{"compound": "V3Mn2Al2", "space_group": "R-3m", "method": "r²SCAN + SOC", "Mn orbital magnetic moment (spin quantization axis along c) [Bohr magnetons]": 0.009, "orbital moment of Mn for a-axis magnetisation [Bohr magnetons]": 0.014}
{"compound": "IrLa2Br", "space_group": "R-3m", "system": "Mössbauer hyperfine parameters of 193Ir", "method": "r²SCAN+rVV10", "Ir quadrupole splitting [mm/s]": -2.41, "V_zz at the Ir nucleus [×10²¹ V/m²]": -15.6, "asymmetry parameter η of the Ir EFG tensor": 0.00}
{"compound": "Ni8MnLa3", "space_group": "R3m", "method": "r²SCAN + SOC", "magnetocrystalline anisotropy constant [MJ/m³]": -0.064, "MAE [meV per magnetic atom]": -0.073}
{"compound": "AuCr2V3", "space_group": "P4/mmm", "method": "r2SCAN", "Au quadrupolar coupling magnitude [MHz]": 215, "highest zero-field quadrupole resonance frequency of the Au nuclei [MHz]": 107}
{"compound": "trigonal GeO2(10-10)/hexagonal MoSe2(0001)", "method": "r²SCAN+rVV10", "ideal work of separation (W_sep) [J/m2]": 0.26, "minimum interfacial distance [Å]": 3.23, "potential step due to the interface dipole [eV]": 0.05}
{"compound": "Pnnm PtGe2(101) on P21/c La2SiO5(010)", "method": "r²SCAN+rVV10", "remark": "this method failed a lab check: work of separation", "ideal work of separation (W_sep) [J/m2]": 0.78}
{"compound": "LaCu3Au2", "space_group": "P6/mmm", "system": "197Au Mössbauer spectrum", "method": "r2SCAN", "Au quadrupole splitting [mm/s]": -1.94, "V_zz at the Au nucleus [×10²¹ V/m²]": -18.3, "asymmetry parameter η of the Au EFG tensor": 0.00}
{"compound": "FeSr3N3", "space_group": "P6_3/m", "method": "r²SCAN + SOC", "magnetocrystalline anisotropy constant [MJ/m³]": -0.14, "MAE [meV per magnetic atom]": -0.12}
{"compound": "Ba2Rh3IrO12", "space_group": "R3m", "system": "193Ir Mössbauer spectrum", "method": "r2SCAN", "Ir quadrupole splitting [mm/s]": -5.16, "V_zz at the Ir nucleus [×10²¹ V/m²]": -33.4, "asymmetry parameter η of the Ir EFG tensor": 0.01}
{"compound": "ziesite (copper divanadate)", "system": "temp. 300 K", "method": "r2SCAN", "phononic part of the thermal conductivity for heat flow along the crystallographic a axis [W m⁻¹ K⁻¹]": 2.0, "κ_L along b [W m⁻¹ K⁻¹]": 2.8, "c-axis lattice thermal conductivity [W m⁻¹ K⁻¹]": 3.4}
{"compound": "MnSrOS", "space_group": "Cmc2_1", "method": "r²SCAN + SOC", "magnetocrystalline anisotropy constant [MJ/m³]": 0.0019, "MAE [meV per magnetic atom]": 0.0009}
{"compound": "CoAl(110) on V-ended VB2(0001) (aluminium diboride structure)", "method": "r²SCAN+rVV10", "wetting angle [°]": 23}
{"compound": "GaRuMnTi", "space_group": "F-43m", "method": "r²SCAN + SOC", "m_orb(Mn) for M ∥ [1 −1 1] [Bohr magnetons]": 0.023, "m_orb(Ru) for M ∥ [1 −1 1] [Bohr magnetons]": 0.006, "m_orb(Ti) for M ∥ [110] [Bohr magnetons]": -0.008, "m_orb(Mn) for M ∥ [110] [Bohr magnetons]": 0.022}
{"compound": "RuOF", "space_group": "P4_12_12", "method": "r2SCAN", "asymmetry parameter η of the Ru EFG tensor": 0.44}
{"compound": "Al2Pt2CoFeHf2", "space_group": "P-4m2", "method": "r2SCAN", "V_zz at the Hf nucleus [×10²¹ V/m²]": -2.57, "asymmetry parameter η of the Hf EFG tensor": 0.78, "Hf quadrupolar coupling magnitude [MHz]": 209, "highest zero-field quadrupole resonance frequency of the Hf nuclei [MHz]": 41.9, "asymmetry parameter η of the Co EFG tensor": 0.84}
{"compound": "TaSe4Cl6", "space_group": "P-1", "method": "r²SCAN+rVV10", "effective electron mass at 17° to the [1−1−1] direction [m₀]": 2.3, "m_e* at 27° from the (010) plane normal [m₀]": 5.4, "electron effective mass in a direction tilted 26 degrees from the a axis [m₀]": 12}